Calculated properties

harmonic transition-state theory on r²SCAN+rVV10//rev-vdW-DF2 gives the reaction Rh(EtCp)(chd)* → Rh(cyclo[CH2CHCHCHCHCH])(EtCp)* + H* on Rh(111) precovered with 7.6 O per nm² (1.57 nm² cell, chd: 1,3-cyclohexadiene) (remark: the same calculation in rev-vdW-DF2 missed its lab check on clean surfaces' barriers; the energy of spin polarization is rev-vdW-DF2's; the layer rearranges into a lower form than its reference; includes a transfer of charge that depends on the cell, and is probably overstated; the layer has a lower arrangement that the search missed; counts from the reactant's rearranged layer; the top may be too high, as its layer is in a higher form than the reactant's; the search may have missed a lower arrangement of the layer; the slab's lower magnetic state isn't used; may be too fast, as any rise to the separated fragments isn't counted) a log₁₀ of the forward rate constant k<sub>f</sub> (s⁻¹) at 200 °C of 11.7, a log₁₀ of the forward rate constant k<sub>f</sub> (s⁻¹) at 300 °C of 11.8 and a log₁₀ of the forward rate constant k<sub>f</sub> (s⁻¹) at 400 °C of 11.9.